At the HSE06 + Boltzmann transport with a constant mean free path level, ZrCuSiP (P4/nmm, no. 129) (after r2SCAN structural relaxation) (remark: the same calculation in r2SCAN missed its lab check; so anisotropic that a polycrystal's value can lie far from the mean) shows a single-band carrier concentration at 295 K from the absolute value of the mean R$_{H}$ of 0.674 ×10²² cm⁻³ and a Hall mobility per nanometre of carrier mean free path (T = 295 K) of 2.77 cm2/V·s. According to HSE06-D3(BJ)//r²SCAN+rVV10, the reaction Al(Me2amd)2* + F* + H(Me2amd)(g) → Al(Me2amd)3* + HF(g) (Me2amd = N,N'-dimethylacetamidinate) at a top Al atom (originally bonded to 2 O and 2 F) on amorphous Al2O3 with 7.2 F per nm² (1.11 nm² cell) (remark: not checked against measurements; crowded by its periodic images; one patch of a glass that a learned potential made; the surface is metastable, as it has a lower form) has a reaction energy of the ligand's uptake of 0.68 eV. At the transition-state theory on HSE06-D3(BJ)//r²SCAN+rVV10 level, tricarbonyl(trimethylenemethane)ruthenium adsorbed on a full inhibitor layer of acetic acid (bound by AcOH + OH* → C2H3O2* + H2O; 5.7 per nm²), less one molecule per cell, on wurtzite CoO(0001) with 5.7 bridging OH per nm² (a model of cobalt's native oxide) (1.40 nm² cell) (remark: not checked against measurements; with estimated vibrations) shows an Arrhenius activation energy E$_{a}$,des for desorption of the intact molecule, T = 250 °C of 0.57 eV, a log10 of the first-order rate constant for molecular desorption in s⁻¹ at 150 °C of 10.7, a log10 of the first-order rate constant for molecular desorption in s⁻¹ at 250 °C of 12.1 and a log10 of the first-order rate constant for molecular desorption in s⁻¹ at 350 °C of 12.9. At the B2GP-PLYP-D3(BJ)//ωB97X-D3(BJ) level, the gas-phase dissociative electron attachment e⁻ + SnMe(NMe2)3 → Sn(NMe2)3⁻ + CH3 (remark: not checked against measurements) shows a thermochemical reaction threshold ΔE(0 K) of 0.37 eV. According to r²SCAN with HSE06 band edges, P at an interstitial site (P$_{i}$) in wurtzite ZnO (P6$_{3}$mc, no. 186) (each chemical potential set to the energy per atom of the pure element) (remark: a lower state may be missing; an unsure finite-size correction; the guest may have taken a host atom's site; not checked against measurements) has a defect formation energy with E$_{F}$ halfway between the VBM and CBM of -0.41 eV and a defect charge state q (E$_{F}$ at midgap) of 5 e. At the HSEsol level, F at the O position (F$_{O}$) in monoclinic ZrO$_{2}$ (energetically preferred configuration in each charge state) (remark: the supercell may bias an open shell's anisotropy; not checked against measurements) shows a dE_f/dε for biaxial strain in the (001) plane, tension positive, q = 0 of -23 meV/% and a dE_f/dε (uniaxial stress ∥ [100], tensile ε > 0, q = 0) of -27 meV/%. According to r²SCAN on HSE06 geometries, a N interstitial (N$_{i}$) in wurtzite GaN (P6$_{3}$mc, no. 186) (charge +1, spin 1, about Cs symmetry, nucleus: N with 4 Ga at 1.91 to 1.96 Å, 2.87 Å from the atom with the most spin, mean of 4 alike) (remark: in a test radical the isotropic part was over 25% off the all-electron value) has an a$_{iso}$(¹⁴N) of 4.03 MHz and a ¹⁴N anisotropic hyperfine constant b (A∥ = a + 2b) of 0.98 MHz. According to r²SCAN+rVV10, the reaction Cl* + H* → HCl (ligand's removal by adsorbed hydrogen; following HCl → Cl* + H*) on Ru(0001) clean surface (in-plane supercell area 1.01 nm²) (remark: not checked against measurements) has an energy barrier of 2.17 eV, a reverse reaction barrier relative to the adsorbed product state of 0.01 eV and an E$_{a}$,overall incl. desorption (largest energy increase from any state to a later one) of 2.62 eV. At the r²SCAN+rVV10 level, Ca/Sn co-substituted wurtzite GaN with cation-site fractions of 12.5% Ca and 12.5% Sn (cell and ions relaxed to zero stress, single Ga$_{36}$Ca$_{6}$Sn$_{6}$N$_{48}$ SQS cell) (remark: not checked against measurements) shows a kt² of 3.8 %. According to r²SCAN+rVV10, one H2 molecule in hydrogenated amorphous SiCN with 21 atomic percent hydrogen (simulated as Si$_{46}$N$_{32}$C$_{26}$H$_{28}$) (static geometry at the minimum-energy site of one simulation cell, centre 2.34 Å from the closest atom of the guest-free glass, closest contact H···H = 2.17 Å) (remark: the glass is a bond-switching model; for the intact gas, which may also react with the glass) has a highest harmonic vibrational wavenumber of the guest in the rigid glass of 4310 cm^-1, a rigid-host harmonic frequency ω of guest mode 2 (in descending order of frequency) of 370 cm^-1, a 3rd highest harmonic frequency of the guest (host atoms fixed) of 300 cm^-1, a 4th largest harmonic wavenumber of the guest species with the host immobilized of 300 cm^-1, a 5th largest harmonic wavenumber of the guest species with the host immobilized of 230 cm^-1 and a 6th largest harmonic wavenumber of the guest species with the host immobilized of 120 cm^-1. At the r²SCAN ΔSCF on r²SCAN+rVV10 geometries level, an N atom (in C4H12N2Sn; bonded to 2 C and Sn; N-C 1.44 to 1.45 Å, N-Sn 2.02 Å) of reacted Sn(NMe2)4 (split into C4H12Cl2N2Sn (with Cl2 from the slab, with no bond to the surface) and 2 × C2H6N (on Si)) on chlorine-passivated Si(100)-2×1 surface with a single Cl on every dimer atom (adsorbate coverage of 0.85 per nm²) (remark: not checked against measurements; other products may be lower) shows a XPS chemical shift of N 1s relative to nitrogen bonded to 2 C and Sn in gaseous tetrakis(dimethylamino)tin of 0.13 eV, an initial-state component of the N 1s chemical shift with respect to N with one Sn and 2 C neighbours in tetrakis(dimethylamido)tin(IV) vapour of 1.48 eV and a final-state (screening) part of the N 1s shift (relative to N bonded to 2 C and Sn in gaseous Sn(NMe2)4) of -1.35 eV. According to r²SCAN, an O atom (bonded to 1 In, 1 Ga and 1 Zn; 3.25 Å from the defect) at an O vacancy (charge 0; the missing O was bonded to 1 In, 1 Ga and 2 Zn; nearest metals Zn at 1.5 Å, Ga at 2.0 Å, Zn at 2.3 Å, In at 2.9 Å and Ga at 3.3 Å) in amorphous-phase InGaZnO$_{4}$ (remark: not checked against measurements; a learned potential made the glass; with the core hole its sign may differ) has a ΔE$_{B}$(O 1s, initial state) with respect to the pristine-film O average of -0.59 eV and an initial-state chemical shift of the O 1s XPS binding energy from the same atom's defect-free value of 0.15 eV. At the transition-state theory on HSE06-D3(BJ)//r²SCAN+rVV10 level, the reaction [C4H10O3P]H* + HfI4 → [C4H10O3P]HfI3* + HI at a full inhibitor layer of butylphosphonic acid (bound by BuPO3H2 + OH* → PC4H10O3* + H2O; 3.3 per nm²) on a-HfO$_{2}$ with an OH site density of 6.7 sites/nm² (1.19 nm² periodic slab, gas held at 10 Pa) (remark: not checked against measurements; from a constrained structure, not a true saddle; one patch of a glass that a learned potential made; the top may be a constrained point on the way into the layer; with estimated vibrations) shows an Arrhenius activation energy of the reaction from the adsorbed state at 250 °C of 0.20 eV, a log10(k/s⁻¹) from the adsorbed state at 250 °C of 10.2, a log10(k$_{rev}$/s⁻¹) at 250 °C of 6.0 and a base-10 logarithm of the reactive sticking coefficient, 250 °C of -0.7. According to HSE, Cu at the Ga position (Cu$_{Ga}$) in monoclinic Ga$_{2}$O$_{3}$ (Ga site with 6 O ligands, mean bond length 2.00 Å, net spin moment 2 μB when the charge is 0 and 1 μB when it is -1) (remark: the host also self-traps holes; such barriers missed their lab check, and real ones can be far lower) has a ΔE$_{b}$ for hole capture, q = -1 (classical, from potential energy curves along the configuration coordinate) of 0.39 eV and a Marcus barrier height for hole trapping at the defect with charge -1 of 0.31 eV. According to HSE, an oxygen–silicon divacancy (V$_{O}$–V$_{Si}$) in alpha-quartz SiO$_{2}$ (P3$_{2}$21, no. 154) (net magnetization 0 μB (q = 0), 1 μB (q = -1), metastable geometry for q = -1) has a (0/-1) charge transition level above the VBM of 3.80 eV and a (0/-1) charge transition level below the CBM of 4.02 eV. At the scalar-relativistic Hartree-Fock level, the isolated neutral S–Ge diatomic system (lowest-lying state found, classical elastic scattering, repulsive part of the interaction, vs. relative kinetic energy) (remark: not checked against measurements) shows a transport cross-section σ$_{tr}$ at E = 100 eV of 3.42 Å², a transport cross-section σ$_{tr}$ at E = 300 eV of 1.97 Å², a transport cross-section σ$_{tr}$ at E = 1000 eV of 1.01 Å² and a transport cross-section σ$_{tr}$ at E = 3000 eV of 0.476 Å².